HSE run on bixbyite yttrium oxide, Hf_Y-V_O, charge 0, spin 1/2, on the Y site with 6 O at a mean 2.28 Å, about C1 symmetry, nucleus: O with 4 Y at 2.24 to 2.31 Å, 4.46 Å from the atom with the most spin finished: smallest-magnitude principal value of the ¹⁷O hyperfine tensor = -5.57 MHz, oxygen-17 hyperfine interaction tensor eigenvalue with the middle absolute value = -5.64 MHz, largest-magnitude principal value of the ¹⁷O hyperfine tensor = -11.1 MHz, core contribution to the ¹⁷O Fermi contact term = 1.13 MHz
HSE run on alpha-Al2O3 (R-3c), Ca on Al's site next to F on O's site, charge +2, spin 1, about C1 symmetry, nucleus: O with 4 Al at 1.88 to 2.13 Å and 1 O at 2.14 Å, 7.11 Å from the atom with the most spin finished: smallest-magnitude principal value of the ¹⁷O hyperfine tensor = 11.0 MHz, oxygen-17 hyperfine interaction tensor eigenvalue with the middle absolute value = 11.1 MHz, largest-magnitude principal value of the ¹⁷O hyperfine tensor = -108 MHz, core contribution to the ¹⁷O Fermi contact term = 33.3 MHz
HSE run on monoclinic hafnium oxide, W_Hf-V_O, charge -1, spin 3/2, on the O site with 3 Hf at a mean 2.08 Å, about C1 symmetry, nucleus: O with 2 Hf at 2.03 to 2.13 Å and 1 W at 2.07 Å, 2.07 Å from the atom with the most spin finished: smallest-magnitude principal value of the ¹⁷O hyperfine tensor = 1.06 MHz, oxygen-17 hyperfine interaction tensor eigenvalue with the middle absolute value = -2.56 MHz, largest-magnitude principal value of the ¹⁷O hyperfine tensor = 5.77 MHz, core contribution to the ¹⁷O Fermi contact term = 2.14 MHz
HSE run on monoclinic ZrO2 (P21/c), Ga on Zr's site next to a vacancy of O, charge +2, spin 1/2, on the O site with 3 Zr at a mean 2.09 Å, about C1 symmetry, nucleus: O with 3 Zr at 2.02 to 2.26 Å, 2.54 Å from the atom with the most spin finished: smallest-magnitude principal value of the ¹⁷O hyperfine tensor = -5.02 MHz, oxygen-17 hyperfine interaction tensor eigenvalue with the middle absolute value = -5.59 MHz, largest-magnitude principal value of the ¹⁷O hyperfine tensor = -44.8 MHz, core contribution to the ¹⁷O Fermi contact term = 11.1 MHz
HSE run on hexagonal lanthanum oxide (P-3m1), Ge_La-Si_La, charge -1, spin 1/2, about C1 symmetry, nucleus: O with 1 Ge at 1.91 Å and 3 La at 2.42 to 2.50 Å, 1.91 Å from the atom with the most spin (remark: this charge is never the stable one) finished: smallest-magnitude principal value of the ¹⁷O hyperfine tensor = 2.96 MHz, oxygen-17 hyperfine interaction tensor eigenvalue with the middle absolute value = 3.27 MHz, largest-magnitude principal value of the ¹⁷O hyperfine tensor = -19.8 MHz, core contribution to the ¹⁷O Fermi contact term = 5.73 MHz